Simulation summary

compound  symmetry  system  method  remark  result
monoclinic HfO2  P2_1/c  Sr_Hf defect, total magnetic moment 2 μB for q = +2 and 1 μB for q = +1, metastable configuration at q = +1  DFT-HSE06  -  mass-weighted atomic displacement between the relaxed +2 and +1 charge states 3.04 amu^½ Å; maximum atomic displacement between charge states +2 and +1 0.34 Å
Si  -  H_i defect, total magnetization (μB): 0 for q = +1, 1 for q = 0  DD-r2SCAN  one charge is never the lowest (negative U)  mass-weighted atomic displacement between the relaxed +1 and 0 charge states 0.57 amu^½ Å; maximum atomic displacement between charge states +1 and 0 0.04 Å
4H-SiC  -  Cu_Si defect, hexagonal Si site, spin moment 3 μB in charge state 0 and 2 μB in charge state -1  DFT-r2SCAN  -  mass-weighted atomic displacement between the relaxed 0 and -1 charge states 0.74 amu^½ Å; maximum atomic displacement between charge states 0 and -1 0.06 Å
β-Si3N4  P6_3/m  O_N defect, 3-fold Si-coordinated N site, mean distance 1.73 Å, total magnetic moment 1 μB for q = 0 and 0 μB for q = -1  HISS  one charge is never the lowest (negative U)  mass-weighted atomic displacement between the relaxed 0 and -1 charge states 1.98 amu^½ Å; maximum atomic displacement between charge states 0 and -1 0.34 Å
quartz (SiO2)  P3_221  (H_i + H_i) complex, total magnetization (μB): 1 for q = -1, 0 for q = -2  DD-r2SCAN  one charge is never the lowest (negative U); the pair isn't bound at some charges  mass-weighted atomic displacement between the relaxed -1 and -2 charge states 4.93 amu^½ Å; maximum atomic displacement between charge states -1 and -2 0.89 Å
GaN  -  Ge_N defect, total magnetization (μB): 1 for q = 0, 0 for q = -1  DFT-HSE06  -  mass-weighted atomic displacement between the relaxed 0 and -1 charge states 1.58 amu^½ Å; maximum atomic displacement between charge states 0 and -1 0.08 Å